Simulation summary

HISS predicts that Mo on Ga's site in beta-Ga2O3 (space group C2/m) (on the Ga site with 6 O neighbours at a mean 2.00 Å, net spin 0 μB at charge +3 and 1 μB at charge +2, in a metastable form at charge +3) (remark: this method missed its lab check) has a transition level above valence band (+3/+2) of 1.44 eV and a transition level below conduction band (+3/+2) of 3.95 eV. HSE predicts that the Ga–N complex (Ga_Al–N_O) in theta-aluminum oxide (ground-state structure at each charge state q) (remark: its two charges lie on unlike sites or axes; not checked against measurements) has a transition level above valence band (0/-1) of 2.61 eV, a pressure coefficient of the transition level's height above the valence band (0/-1) of 7 meV/GPa and a pressure coefficient of the transition level's depth below the conduction band (0/-1) of 38 meV/GPa. DD-r2SCAN gives Pt on Si's site next to interstitial C in diamond cubic Si (space group Fd-3m) (net spin 1 μB at charge +1 and 0 μB at charge 0, in a metastable form at charge +1) (remark: the same atoms are lower as another defect; the spin is unsure) a transition level above valence band (+1/0) of 0.15 eV and a transition level below conduction band (+1/0) of 1.00 eV. r²SCAN gives the Be–Zr complex (Be_Al–Zr_Al) in wurtzite aluminum nitride (ground-state structure at each charge state q) (remark: its two charges lie on unlike sites or axes; one charge would lose its carrier to a band; not checked against measurements) a transition level above valence band (+1/0) of -0.02 eV, a pressure coefficient of the transition level's height above the valence band (+1/0) of -19 meV/GPa and a pressure coefficient of the transition level's depth below the conduction band (+1/0) of 61 meV/GPa. r²SCAN gives C incorporated on the La sublattice (C_La) in hexagonal lanthana (total magnetic moment 1 μB for q = -2 and 2 μB for q = -3, metastable configuration at q = -3) (remark: it has rearranged away from the named sites; one charge is never the lowest (negative U); the same atoms are lower as another defect; the host itself traps this carrier about as well; this method missed its lab check) a transition level above valence band (-2/-3) of 4.14 eV and a transition level below conduction band (-2/-3) of 0.09 eV.